With HSE06, we obtain for CdZn<sub>4</sub>Se<sub>5</sub> (No. 160) an electronic part of the relative permittivity (ε<sub>el</sub>) of 6.10, a refraction index of 2.47, a Δn of 0.014, a R (below E<sub>g</sub>) of 0.179 and an α<sub>el</sub> of 35.9 Å³ per formula unit.